Simulation summary

Compound; Symmetry; Method; Remark; Formation energy from the elements [eV/atom]
HfCsF3; Pm-3m; DFT (PBE); doubtful: it includes the strain energy of another functional's geometry; -2.28
TiSiCSn; Pmm2; DFT (r2SCAN); doubtful: it includes the strain energy of another functional's geometry; 0.38
Zn3NiCsF9; P-6c2; PBE+U; -; -2.60
TiPt3Si4; Pm; PET-OMAD-S (machine-learned potential); -; -0.67
ordered In0.5Al0.5P0.5Sb0.5; P3m1; MACE-MPA-0 (machine-learned potential); -; -0.16
ordered Sn0.5Ge0.5Se; Cm; PW91; -; -0.33
Ga2BC2; I4/mmm; DFT (PBE); -; 0.68
Ga3NPAs; P3m1; PET-OMAD-S (machine-learned potential); -; -0.19